DFT results

pristine anatase TiO2(101), ligand transfer O* + SO2Cl2 → O-SO2Cl* + Cl*, which hands Cl to a top Ti atom (originally bonded to 5 O), periodic surface cell, 1.55 nm² in area by r2SCAN+rVV10 → r(Cl-Ti) at the TS, bond formed 3.16 Å, r(S-O) at the TS, bond formed 1.66 Å, r(S-Cl) at the TS, bond broken 2.30 Å, lower bound on the barrier's imaginary frequency along the reaction coordinate at the transition state 82 1/cm